Calculated properties

defect chalcopyrite HgAl₂Se₄ was studied in HSEsol, where its calculated bandgap equals 2.43 eV.
Li₂CoOSe in I4/mmm was studied in r²SCAN, where its net magnetization equals 0.00 μB per atom.
Within r2SCAN+U+rVV10, FeInBr₃ in Pnma is found to have a volume of 27.4 Å³/atom.
Within HSE06, CsFeO2 in Ima2 is found to have a volume of 18.6 Å³/atom.
chalcopyrite copper gallium sulfide in I4̄2d was studied in r2SCAN+rVV10, where its S release energy relative to solid S equals 1.26 eV per S atom and its relative mass loss Δm/m0 for the first S removal step equals 20.3 %.
BaCu₂Cd(CN)₆ in C2/m was studied in r²SCAN, where its volume equals 19.8 Å³/atom.
Within r²SCAN, BiAsO4 in C2/c is found to have a formation energy of -1.29 eV/atom. Measurements on BiAsO4 (phase not stated) find a formation enthalpy of -795.21 kJ/mol (298.15 K).
Within r²SCAN, Sc₂Au₂In in P4₂/mnm is found to have a calculated bandgap of 0.00 eV.